Calculated properties

Task: estimate the PBEsol result for the (110) facet of Ti4CoZn3 (#123) (4.3 Å film).
Answer: mean NN distance 2.512 Å, film thickness (nucleus to nucleus) 2.900 Å and min. internuclear distance 2.293 Å

Q: What does MGGAC give for sodium substituting for germanium (Na_Ge) in cristobalite-type germanium dioxide (#92) (1 in 8)?
A: The net spin magnetic moment per cell is 1.001 Bohr magnetons and the maximum local spin moment is 0.450 Bohr magnetons.